F-Si(100)(2×1) with one Si-F bond on each dimer atom, one impact of a neutral 25 eV Ne atom, impinging along the normal, aimed 0.1 Å from the highest Si, with the line 0.59 Å from an F atom 1.5 Å over the top and 0.10 Å from an Si atom in the top level, surface at 0 K, depths below the host's highest atom (above it negative) | r²SCAN molecular dynamics (remark: one trajectory, not a mean) | potential energy change ΔV at 0.8 fs along the trajectory 0.02 eV | potential energy change ΔV at 5.1 fs along the trajectory 0.21 eV | potential energy change ΔV at 9.3 fs along the trajectory 3.30 eV | potential energy change ΔV at 13.4 fs along the trajectory 10.43 eV | potential energy change ΔV at 15.9 fs along the trajectory 6.29 eV | potential energy change ΔV at 23.6 fs along the trajectory 1.90 eV
rearranged form of bare monoclinic HfO2(001), then modified (O replaced by 2 Cl: 2.8 per nm²), recoil ejection of Cl from the surface, kick along the outward normal to the Cl atom, which has 3 Cl-Hf bonds to the surface and lies 2.26 Å below the highest atom, 1.06 nm² cell at 0 K, one trajectory after a recoil of 7.568 eV | r²SCAN molecular dynamics | potential energy change ΔV at 8.37 fs along the trajectory 0.35 eV | potential energy change ΔV at 17.2 fs along the trajectory 1.23 eV | potential energy change ΔV at 25.15 fs along the trajectory 2.15 eV | potential energy change ΔV at 35.73 fs along the trajectory 3.09 eV | potential energy change ΔV at 47.66 fs along the trajectory 3.72 eV | potential energy change ΔV at 58.66 fs along the trajectory 4.15 eV